| compound | symmetry | theory | remark | ΔH_f [eV/atom] |
|---|---|---|---|---|
| Sc₂ZnSi₂ | P4/mbm, #127 | r²SCAN+rVV10 | - | -0.72 |
| Sn₆SiS₄O₄ | F4̄3m, #216 | r²SCAN+rVV10 | - | -1.04 |
| HgBr₃ | C2, #5 | GAM | - | -0.43 |
| Ba₂ZrTaO₆ | Fm3̄m, #225 | DFT (PBEsol) | - | -3.19 |
| CdHe₂SnF₆ | Fm3̄m, #225 | DFT-LDA | - | -2.04 |
| TiSi4C5 | P3m1 | r2SCAN meta-GGA | - | -0.29 |
| CsRbLi₄Cl₆ | C2/m, #12 | SOGGA | doubtful: it includes the strain energy of another functional's geometry | -1.86 |
| Hf₂NbTe₆ | P3̄1m, #162 | PET-OMat-S (machine-learned potential) | doubtful: it includes the strain energy of another functional's geometry | -0.67 |
| Nb₂Ga₃Pd₃ | C222, #21 | DFT-LDA | doubtful: it includes the strain energy of another functional's geometry | -0.33 |
| HfPdIn | P6₃/mmc, #194 | r2SCAN meta-GGA | - | -0.55 |
| NaGaIn₂F₆ | R3̄m, #166 | r²SCAN+SOC | - | -2.50 |
| CaMg₂Sb₂ | P3̄m1, #164 | DFT (PBEsol) | - | -0.72 |
| AuGa₄AlSb₆ | P3m1, #156 | DFT (PBEsol) | - | -0.06 |
| Ti₂Ru₂C₃ | C2/m, #12 | optB86b-vdW | doubtful: it includes the strain energy of another functional's geometry | -0.35 |
| Hf₂SnS₃Se₃ | P3m1, #156 | DFT-LDA | doubtful: it includes the strain energy of another functional's geometry | -1.11 |
| TiTa₃Nb₂C₆ | P3m1, #156 | AM05 | - | -0.69 |
| VCr3Se3S3 | P1 | MACE-MPA-0 (machine-learned potential) | not the ground state | -0.66 |
| MoIr2Al | P4/mmm | HSE06 hybrid DFT | - | -0.74 |
| Rb₂PdH₆ | Fm3̄m, #225 | RPA@r²SCAN | - | -0.22 |
| ordered AlP₀.₂₅As₀.₇₅ | P4̄m2, #115 | r2SCAN meta-GGA | - | -0.66 |
| LiCu₂VS₃Se | Cm, #8 | DFT (PBEsol) | - | -0.76 |
| Sr₄Au₄BiSb₃ | P4̄3m, #215 | SG4 | - | -0.70 |
| LaRhPb3 | I4mm | r2SCAN meta-GGA | - | -0.46 |
| Ta₆AlSn | Pm3̄, #200 | MACE-MPA-0 (machine-learned potential) | - | -0.12 |